Simulation summary

When a (501) slab of ruthenium monoaluminide (Pm3̄m, no. 221) (unreconstructed, vicinal to Al-ended (100), second lowest-energy edge termination in PBEsol at midway chemical potentials, whose least coordinated atom is Al with 8 neighbours, with 0.5 fewer Al atoms per period than the crystal and its terraces would have) is calculated with GGA-PBEsol (remark: not checked against measurements), the work function is 3.75 eV.
When a (112̄0) slab of niobium disilicide (P6₄22, no. 181) (outer planes as cut: NbSi2/Nb2Si2/Si2/NbSi2 at depths of 0.0/1.2/1.3/2.4 Å) is calculated with rev-vdW-DF2 (remark: not checked against measurements), the work function is 4.45 eV. Measurements on NbSi2 (P6222) find a work function of 4.19 eV (298 K).
When Cu(100) covered by one pseudomorphic Co monolayer is calculated with r2SCAN+rVV10 (remark: the added element's arrangement is assumed), the work function is 4.82 eV.
We ran r²SCAN on the (010) surface of HfSi2 (Cmcm) (C49 structure, axes c < a < b, 21.9 Å slab, relaxed in the 1×1 cell, cut between atomic planes 1.55 Å apart, with Si outermost on both sides) and found that its work function is 4.18 eV.
We ran r2SCAN+rVV10 on bare Mo(110) and found that its work function is 4.75 eV.
We ran LDA on rescaled PBEsol geometries on a (331) slab of elemental rhodium (Fm3̄m, no. 225) (vicinal to (111), no surface reconstruction) (remark: not checked against measurements) and found that its work function is 5.14 eV. Experiment gives Rh (fcc, Fm-3m) a work function of 4.8 eV (photoelectric).
When a (331) slab of cobalt disilicide (Fm3̄m, no. 225) (outer planes as cut: Si/Si/Co/Si at depths of 0.0/0.6/0.9/1.2 Å) is calculated with RPBE//rev-vdW-DF2 (remark: not checked against measurements), the work function is 5.06 eV. When CoSi2 (Fm-3m) is measured, the work function is 4.4 eV.
When Ru(0001) with a quarter monolayer of C is calculated with r2SCAN+rVV10 (remark: the added element's arrangement is assumed), the work function is 5.55 eV.
We ran LDA on rescaled PBEsol geometries on the (2 1̄ 1) surface plane of nickel monoaluminide (Pm3̄m, no. 221) (unreconstructed, vicinal to Al-ended (100), lowest-energy edge termination in PBEsol at midway chemical potentials, whose least coordinated atom is Al with 6 neighbours, stoichiometric) (remark: not checked against measurements) and found that its work function is 4.15 eV.
We ran r2SCAN+rVV10 on rescaled PBEsol geometries on the (5 1̄ 1) surface plane of titanium(III) nitride (Fm3̄m, no. 225) (unreconstructed vicinal with (100) terraces, next-to-lowest-energy edge termination in PBEsol with chemical potentials halfway between their limits, least coordinated site 3-coordinate Ti, 0.5 N missing per repeat compared with bulk and terraces) (remark: not checked against measurements; run without spin, though a magnetic state lies lower) and found that its work function is 3.34 eV.
We ran r2SCAN+rVV10//rev-vdW-DF2 on a (102) slab of Rh₂Si (Pnma, no. 62) (outer planes as cut: Rh/Rh/Rh/Rh at depths of 0.0/0.1/0.3/0.7 Å, axes: 5.5 × 3.9 × 7.4 Å) (remark: not checked against measurements) and found that its work function is 4.61 eV.
When a (101) slab of nickel monosilicide (Pnma, no. 62) (outer planes as cut: Ni/Ni/Si/Si at depths of 0.0/0.1/0.2/0.8 Å, axes: 5.2 × 3.4 × 5.6 Å) is calculated with r2SCAN+rVV10//rev-vdW-DF2 (remark: not checked against measurements), the work function is 4.85 eV. Experimentally, NiSi (Pnma) has a work function of 4.84 eV (approximate value).